Computed values

* Hg₅Zn₇S₁₂ (P2₁, monoclinic): r²SCANh ion-clamped dielectric constant 6.10, lowest optical phonon frequency ω_opt(Γ) 26 cm^-1, highest zone-centre phonon wavenumber with the longitudinal-optical (LO) correction 337 cm^-1